Computed values

At the r2SCAN+D4 level, (NF3)(BrF5) (space group Cm) shows a net spin moment of 0.00 Bohr magnetons per atom.